Computed values

- Y2GdAs2 [Immm]: r2SCAN formation energy -1.34 eV per atom